{"formula": "hydroxylated (101) surface of α-cristobalite SiO₂, 4.9 OH nm⁻², all single silanols", "case": "reaction O-Sb(NMe2)2* + H2S → O-Sb(NMe2)(SH)* + HNMe2 (co-reactant's ligand exchange; following O-H* + Sb(NMe2)3 → O-Sb(NMe2)2* + HNMe2; the grafted Sb is bonded to one O of the surface), lateral cell area of 1.63 nm²", "xc": "transition-state theory on rev-vdW-DF2//r²SCAN+rVV10", "remark": "r2SCAN+rVV10 missed its lab check on barriers", "lg(r/s⁻¹) per free surface site, gas → TS, 1 Torr, 100 °C": 3.0, "lg(r/s⁻¹) per free surface site, gas → TS, 1 Torr, 200 °C": 2.7, "lg(r/s⁻¹) per free surface site, gas → TS, 1 Torr, 300 °C": 2.6, "lg(r/s⁻¹) per free surface site, gas → TS, 1 Torr, 400 °C": 2.5, "base-10 logarithm of the rate constant (s⁻¹) at 100 °C, with the adsorbed state as the initial state": 8.3, "base-10 logarithm of the rate constant (s⁻¹) at 200 °C, with the adsorbed state as the initial state": 9.0}
{"formula": "Ge(111), with one H on each top Ge atom", "case": "etch step (*Ge)2Ge(OH)2 + H2O(g) → (*Ge)Ge(OH)3 + *GeH (H2O breaking the Ge-Ge back bond; once the site has reacted with 1 H2O), 1.25 nm² cell", "xc": "transition-state theory on HSE06-D3(BJ)//r²SCAN+rVV10 with a ωB97M-V cluster correction", "remark": "r2SCAN+rVV10 missed its lab check on barriers", "common logarithm of the rate in s⁻¹ per empty site for crossing the barrier from the gas at 1 Torr and 25 °C": -18.1, "common logarithm of the rate in s⁻¹ per empty site for crossing the barrier from the gas at 1 Torr and 250 °C": -9.5, "common logarithm of the rate in s⁻¹ per empty site for crossing the barrier from the gas at 1 Torr and 600 °C": -4.7, "log10 of the forward rate constant (s⁻¹) at 25 °C, starting from the adsorbed reactant": -14.0, "log10 of the forward rate constant (s⁻¹) at 250 °C, starting from the adsorbed reactant": -2.7, "log10 of the forward rate constant (s⁻¹) at 600 °C, starting from the adsorbed reactant": 3.4}
{"formula": "otherwise hydrogen-covered silicon (001)-(2×1) surface with SB steps in the rebonded configuration", "case": "reaction C2H4(g) → C2H4* (addition to dangling bonds; one C atom bonds to each site) at the two atoms of the upper terrace's last dimer (bare Si and bare Si), lateral cell area of 4.73 nm²", "xc": "transition-state theory on RPBE//r²SCAN+rVV10", "remark": "r2SCAN+rVV10 missed its lab check on barriers", "lg(r/s⁻¹) per free surface site, gas → TS, 1 Torr, 400 °C": 1.4, "lg(r/s⁻¹) per free surface site, gas → TS, 1 Torr, 600 °C": 1.5, "lg(r/s⁻¹) per free surface site, gas → TS, 1 Torr, 800 °C": 1.6, "lg(r/s⁻¹) per free surface site, gas → TS, 1 Torr, 1000 °C": 1.8}
{"formula": "β-Si3N4(0001) with 6.0 OH and 6.0 NH per nm²", "case": "etch step (*N)2Si(OH)2 + H2O(g) → (*N)Si(OH)3 + *NH (H2O breaking the Si-N back bond; once the site has reacted with 1 H2O; the site also has a dative bond to *NH2), 1.50 nm² cell", "xc": "transition-state theory on r²SCAN+rVV10", "remark": "this method missed its lab check on barriers; a higher saddle may lie on the way; includes the relief of any strain from the step before; the surface is metastable, as it has a lower form", "common logarithm of the rate in s⁻¹ per empty site for crossing the barrier from the gas at 1 Torr and 250 °C": -2.9, "common logarithm of the rate in s⁻¹ per empty site for crossing the barrier from the gas at 1 Torr and 600 °C": -1.0, "log10 of the forward rate constant (s⁻¹) at 25 °C, starting from the adsorbed reactant": -7.1, "log10 of the forward rate constant (s⁻¹) at 250 °C, starting from the adsorbed reactant": 1.3, "log10 of the forward rate constant (s⁻¹) at 600 °C, starting from the adsorbed reactant": 5.7}
{"formula": "3C-SiC(001)-2×1, otherwise covered with H", "case": "reaction PH3(g) → PH2* + H* (dissociative adsorption) at the two atoms of one dimer (bare Si and bare Si), lateral cell area of 1.52 nm²", "xc": "transition-state theory on rev-vdW-DF2//r²SCAN+rVV10", "remark": "r2SCAN+rVV10 missed its lab check on barriers", "lg(r/s⁻¹) per free surface site, gas → TS, 1 Torr, 1100 °C": 4.3, "lg(r/s⁻¹) per free surface site, gas → TS, 1 Torr, 1350 °C": 4.0, "lg(r/s⁻¹) per free surface site, gas → TS, 1 Torr, 1600 °C": 3.9, "base-10 logarithm of the rate constant (s⁻¹) at 1100 °C, with the adsorbed state as the initial state": 11.5, "base-10 logarithm of the rate constant (s⁻¹) at 1350 °C, with the adsorbed state as the initial state": 11.6, "base-10 logarithm of the rate constant (s⁻¹) at 1600 °C, with the adsorbed state as the initial state": 11.8}
{"formula": "(100) surface of Si₀.₅Ge₀.₅ in the 2×1 reconstruction with one F at each end of every dimer", "case": "etch step (*Si)GeF3 + HF(g) → *SiH + GeF4(g) (HF breaking the last Ge-Si back bond; once the site has reacted with 2 F2), at the Ge that starts bonded to F at 1.70, F at 1.76, F at 1.76, F at 2.27 and Si at 2.37 Å, whose 2.37 Å bond breaks, 1.22 nm² cell", "xc": "transition-state theory on RPBE//r²SCAN+rVV10", "remark": "r2SCAN+rVV10 missed its lab check on barriers; one random arrangement of the alloy", "common logarithm of the rate in s⁻¹ per empty site for crossing the barrier from the gas at 1 Torr and 25 °C": -31.1, "common logarithm of the rate in s⁻¹ per empty site for crossing the barrier from the gas at 1 Torr and 250 °C": -16.7, "common logarithm of the rate in s⁻¹ per empty site for crossing the barrier from the gas at 1 Torr and 600 °C": -8.9}